DFT results

Ta₂O₅ in Cmmm, No. 65 by mBJ (remark: doubtful) -> electron effective mass 0.54 mₑ
Bi4SeTe5, sheet, +1% uniaxial strain along a shortest lattice vector by DFT (PBE) -> electron effective mass 0.10 mₑ
K3GaSe3 in P21/c, -3% biaxial strain in the (010) plane by DFT (PBE) -> electron effective mass 0.30 mₑ
double perovskite Cs2CuBiCl6 in Fm-3m, at 2 GPa by PBE+D3 -> electron effective mass 0.38 mₑ
ScTaO4 in P-4m2 by DFT (PBEsol) (remark: doubtful) -> electron effective mass 0.65 mₑ
CsCdAs3O6 in R3 by DFT (LDA) -> electron effective mass 0.93 mₑ
MgCdSSe in P3m1, No. 156, +1.2% [112̄0] uniaxial strain by DFT (PBEsol) -> electron effective mass 0.16 mₑ
YAlTaNbO₈ in P2, No. 3, +2% [010] uniaxial strain by DFT (PBE) -> electron effective mass 2.89 mₑ
Sr₂HfTiO₆ in Fm3̄m, No. 225, +1.6% (111) biaxial strain by DFT (PBE) -> electron effective mass 0.65 mₑ
SrFe₂HfO₆ in R3, No. 146, +1% (0001) biaxial strain by optB88-vdW (remark: doubtful) -> electron effective mass 6.87 mₑ
ordered W₀.₂₅Mo₀.₇₅S₂ in P6̄m2, No. 187, +1.5% [112̄0] uniaxial strain by GFN1-xTB (tight binding) (remark: doubtful: it relaxed to a cell whose proportions differ from the given one's by over 8%) -> electron effective mass 0.87 mₑ
YScGaN3 in P3m1 by DFT (r2SCAN) -> electron effective mass 0.42 mₑ